Simulation summary

* Ge4Pd3RhY2 [P-4m2], neutral Pd vacancy (VPd) (4-fold site), supercell of 40 atoms: HSE06 D(E) averaged from about 0.4 eV below to about 0.4 eV above EF 0.396 states/eV per atom
* C4Si2Ta3Ti3 [P-3m1]: r2SCAN+rVV10 D(E) averaged from about 0.4 eV below to about 0.4 eV above EF 0.328 states/eV per atom
* Ag4BiSb [F-43m], neutral Ag on the Sb site (AgSb), supercell of 48 atoms: PBEsol D(E) averaged from about 0.4 eV below to about 0.4 eV above EF 0.383 states/eV per atom
* AlCrMn [I4mm]: optB88-vdW D(E) averaged from about 0.4 eV below to about 0.4 eV above EF 0.640 states/eV per atom
* PSe2SiY4 [P2/m]: PBEsol D(E) averaged from about 0.4 eV below to about 0.4 eV above EF 0.251 states/eV per atom, G_Hill 52.84 GPa, VRH Young's modulus 130.2 GPa, isotropic Poisson ratio (VRH) 0.232, longitudinal sound velocity vl (polycrystalline) 5.435 km/s, transverse sound velocity vt of the polycrystalline aggregate 3.210 km/s
* PdAu2In [I-4m2], neutral Au vacancy (site 2 of 2), 32-atom cell: optB88-vdW D(E) averaged from about 0.4 eV below to about 0.4 eV above EF 0.355 states/eV per atom
* Ca6GaZn5 [C2/m], Cd at the Zn position (CdZn) (site 2 of 3), substitution level 1/15: PBEsol D(E) averaged from about 0.4 eV below to about 0.4 eV above EF 0.605 states/eV per atom
* CuF6Sb [R-3]: PBEsol (remark: doubtful: it relaxed to a cell whose proportions differ from the given one's by over 8%) D(E) averaged from about 0.4 eV below to about 0.4 eV above EF 0.321 states/eV per atom, spin polarization near EF -31.05 %, max. atomic spin moment ms 0.161 μB
* Pt2SSe5Ti [P3m1]: HSE06+D3(BJ) D(E) averaged from about 0.4 eV below to about 0.4 eV above EF 0.080 states/eV per atom
* Au3Cu2Zr3 [P-62m], Hf at the Zr position (HfZr), substitution level 1/9: SG4 D(E) averaged from about 0.4 eV below to about 0.4 eV above EF 0.894 states/eV per atom
* Ir4Mg3Zr [Im-3m]: PBEsol D(E) averaged from about 0.4 eV below to about 0.4 eV above EF 0.363 states/eV per atom
* Hf5Te4 [I4/m]: r2SCAN+SOC D(E) averaged from about 0.4 eV below to about 0.4 eV above EF 0.552 states/eV per atom
* In4Pd3Pt [R3], Cu at the Pd position (CuPd), substitution level 1/12: r2SCAN+rVV10 (remark: doubtful) D(E) averaged from about 0.4 eV below to about 0.4 eV above EF 0.213 states/eV per atom
* F6HgNa3 [R3]: PBEsol (remark: doubtful: the average over energy may be far from the value at the Fermi level itself, and can even change the other way) D(E) averaged from about 0.4 eV below to about 0.4 eV above EF 0.549 states/eV per atom
* PSU [P4/nmm], Br at the S position (BrS), 12.5% Br-doped: LDA D(E) averaged from about 0.4 eV below to about 0.4 eV above EF 1.846 states/eV per atom, spin polarization near EF 51.92 %, net μ_spin per cell 15.04 μB, max. atomic spin moment ms 1.875 μB
* In3S4 [Fd-3m], Ni at the In position (NiIn) (4-fold site), 8.33% Ni-doped: vdW-DF3-opt2 D(E) averaged from about 0.4 eV below to about 0.4 eV above EF 0.212 states/eV per atom
* AlCr8HfTa2 [P3m1], Nb at the Ta position (NbTa) (next to 12 Cr, 3 Hf and 1 Ta), substitution level 1/6: HSE06 D(E) averaged from about 0.4 eV below to about 0.4 eV above EF 0.480 states/eV per atom
* rock-salt HfN, Mn at the Hf position (MnHf), 12.5% Mn-doped: r2SCAN (remark: doubtful: the run may have ended in a false, metastable or unconverged electronic or spin state) D(E) averaged from about 0.4 eV below to about 0.4 eV above EF 0.406 states/eV per atom, spin polarization near EF 19.69 %, net μ_spin per cell 0.878 μB, max. atomic spin moment ms 1.215 μB
* Co2PtTe4 [Fd-3m]: LDA D(E) averaged from about 0.4 eV below to about 0.4 eV above EF 0.465 states/eV per atom
* Pd5Sr4Zn3 [P-6m2], Cu at the Pd position (CuPd) (site 2 of 4), substitution level 1/15: r2SCAN D(E) averaged from about 0.4 eV below to about 0.4 eV above EF 0.399 states/eV per atom
* GaNiPt2 [P4/mmm], neutral Pt on the Ga site (PtGa), supercell of 32 atoms: r2SCAN+rVV10 D(E) averaged from about 0.4 eV below to about 0.4 eV above EF 0.639 states/eV per atom, spin polarization near EF -45.64 %, net μ_spin per cell 8.271 μB, max. atomic spin moment ms 0.760 μB
* alpha-Ta2C [P-3m1]: HSE12s D(E) averaged from about 0.4 eV below to about 0.4 eV above EF 0.210 states/eV per atom
* As2BaNbNi [I-4m2], P at the As position (PAs), substitution level 1/10: PBEsol D(E) averaged from about 0.4 eV below to about 0.4 eV above EF 0.717 states/eV per atom
* CoScZnZr [F-43m]: HSEsol D(E) averaged from about 0.4 eV below to about 0.4 eV above EF 0.440 states/eV per atom
* HfTi4NbN6 [P4/mmm], Zr substituting for Ti (site 2 of 2), 1 in 16: PBEsol D(E) averaged from about 0.4 eV below to about 0.4 eV above EF 0.413 states/eV per atom
* Mn2Au3 [Fmmm], neutral Mn vacancy, 30-atom cell: PBEsol D(E) averaged from about 0.4 eV below to about 0.4 eV above EF 0.496 states/eV per atom, spin polarization near EF 0.53 %, net μ_spin per cell 4.084 μB, max. atomic spin moment ms 3.942 μB
* Au2Ba6PtZn [R3], neutral Zn on the Au site (ZnAu) (next to 1 Zn), supercell of 30 atoms: r2SCAN+SOC D(E) averaged from about 0.4 eV below to about 0.4 eV above EF 0.833 states/eV per atom
* 1T'-TaTe2 [C2/m], Se at the Te position (SeTe) (site 3 of 3), substitution level 1/18: r2SCAN-L D(E) averaged from about 0.4 eV below to about 0.4 eV above EF 0.403 states/eV per atom
* Pt6SnTi [P4/mmm]: optPBE-vdW D(E) averaged from about 0.4 eV below to about 0.4 eV above EF 0.470 states/eV per atom
* AgBa4Mg3 [P4/mmm]: r2SCAN+SOC D(E) averaged from about 0.4 eV below to about 0.4 eV above EF 0.917 states/eV per atom
* Nb3Sn2V4 [P-3m1], neutral Sn on the Nb site (Sn_Nb) (next to 6 Sn and 8 V), supercell of 36 atoms: PBEsol D(E) averaged from about 0.4 eV below to about 0.4 eV above EF 0.980 states/eV per atom
* ordered Sc1.5Al0.5N [P63/mmc], neutral N vacancy (VN), supercell of 48 atoms: PBEsol D(E) averaged from about 0.4 eV below to about 0.4 eV above EF 0.430 states/eV per atom